Calculated properties

Compound; Functional; Remark; Logarithm of the equilibrium constant (log_10 K) at 25 °C
solution-phase exchange [SbF2(OH)2]⁻ + HF ⇄ [SbF3(OH)]⁻ + H2O (solvent: water); DLPNO-CCSD(T)/CBS//B3LYP-D4 plus ωB97M-V/SMD solvation with no outer waters; not checked against measurements, and ωB97M-V/SMD's mean absolute error on binding constants is 8.1 log units; 6.7
the aqueous equilibrium [Sn(OH)4(H2O)2] + NH3 ⇌ [Sn(NH3)(OH)4(H2O)] + H2O; PBE0-D3(BJ)/SMD//B3LYP-D4 with 12 explicit outer waters; not checked against measurements, and ωB97M-V/SMD's mean absolute error on binding constants is 1.8 log units; 5.6